DFT results

crystal  symmetry  system  functional  remark  result
Y4GaTeSe2  P2/m  neutral Se antisite on the Ga site (Se_Ga), 32 atoms per supercell  hybrid DFT (HSE06)  -  density of states within about 0.4 eV of the Fermi energy 0.302 states/eV per atom
LaScNi2Ga2  P-3m1  neutral Sc vacancy defect (v_Sc), 24 atoms per supercell  r²SCAN+rVV10+SOC  -  density of states within about 0.4 eV of the Fermi energy 0.754 states/eV per atom
ordered Ta0.875Nb0.125C  P2/m  Si-for-C substitution (Si_C) (site 4 of 4), on 1 of 16 sublattice sites  HSE12s  -  density of states within about 0.4 eV of the Fermi energy 0.263 states/eV per atom
CuZrP2  P4/nmm  -  vdW-DF3-opt1  -  density of states within about 0.4 eV of the Fermi energy 0.294 states/eV per atom
Y10Sn3As3  P-62m  -  DFT (LDA)  -  density of states within about 0.4 eV of the Fermi energy 0.750 states/eV per atom
HfTa2Nb3N6  P-6m2  neutral native N interstitial (N_i), 48 atoms per supercell  DFT-PBEsol  -  density of states within about 0.4 eV of the Fermi energy 0.226 states/eV per atom
Au4AgIn  P2/m  -  GAM  -  density of states within about 0.4 eV of the Fermi energy 0.280 states/eV per atom
La2AgZn  Pm  -  BEEF-vdW  -  density of states within about 0.4 eV of the Fermi energy 1.271 states/eV per atom
YCu3Al2  P6/mmm  neutral Y interstitial, 54-atom cell  HSE12  -  density of states within about 0.4 eV of the Fermi energy 0.333 states/eV per atom
PtPd3Se8  C2/m  neutral Pd vacancy defect (v_Pd) (site 2 of 2), 36 atoms per supercell  hybrid DFT (HSE06)  -  density of states within about 0.4 eV of the Fermi energy 0.220 states/eV per atom
Ta2NbSi2  P4/mbm  -  DFT (LDA)  -  density of states within about 0.4 eV of the Fermi energy 0.567 states/eV per atom
full-Heusler MnRu2Sb  -  Cr-for-Mn substitution (Cr_Mn), on 1 of 8 sublattice sites  DFT (r2SCAN)  -  density of states within about 0.4 eV of the Fermi energy 0.470 states/eV per atom; DOS spin polarization near EF 84.34 %; total spin magnetic moment of the cell 31.66 μB; maximum atom-resolved spin moment 3.828 μB
Ba2MnReO6  I4/mmm  neutral Ba vacancy defect (v_Ba), 30 atoms per supercell  hybrid DFT (HSE06)  -  density of states within about 0.4 eV of the Fermi energy 0.168 states/eV per atom; DOS spin polarization near EF -64.76 %; total spin magnetic moment of the cell 14 μB; maximum atom-resolved spin moment 4.243 μB
Ta2V3Sn  P63/mmc  -  hybrid DFT (HSE06)  -  density of states within about 0.4 eV of the Fermi energy 0.870 states/eV per atom
W2Sb3  C2/m  -  DFT-PBEsol  -  density of states within about 0.4 eV of the Fermi energy 0.491 states/eV per atom
IrPtNi2Al4  Cm  Pd-for-Ni substitution (Pd_Ni) (next to 8 Al, 4 Ir, 1 Ni and 1 Pt), on 1 of 8 sublattice sites  vdW-DF-C09  -  density of states within about 0.4 eV of the Fermi energy 0.428 states/eV per atom
Ba2Au5Ge3  P-4m2  neutral Ba vacancy defect (v_Ba), 30 atoms per supercell  DFT (r2SCAN)  -  density of states within about 0.4 eV of the Fermi energy 0.343 states/eV per atom
ordered Sn0.25Ge0.75  P-1  -  DFT (r2SCAN)  -  density of states within about 0.4 eV of the Fermi energy 0.057 states/eV per atom
Ca2TaIr4Ga3  C222  -  BLYP  -  density of states within about 0.4 eV of the Fermi energy 0.492 states/eV per atom
Ta4AlC3  P63/mmc  O substituting for C (site 2 of 2), 4.17% O  DFT (r2SCAN)  -  density of states within about 0.4 eV of the Fermi energy 0.319 states/eV per atom
Ir3PtGe4  Pm  -  vdW-DF-cx  -  density of states within about 0.4 eV of the Fermi energy 0.371 states/eV per atom
ScHfZr2N  P2/m  Ti substituting for Zr, 1 in 12  DFT-PBEsol  -  density of states within about 0.4 eV of the Fermi energy 0.898 states/eV per atom
Ti2Cu3Al  P63/mmc  -  DFT (r2SCAN)  -  density of states within about 0.4 eV of the Fermi energy 0.631 states/eV per atom; DOS spin polarization near EF 11.78 %; maximum atom-resolved spin moment 1.199 μB
Zr7As4  P-1  neutral native As interstitial (As_i), 44 atoms per supercell  DFT (r2SCAN)  doubtful: the average over energy may be far from the value at the Fermi level itself, and can even change the other way  density of states within about 0.4 eV of the Fermi energy 0.569 states/eV per atom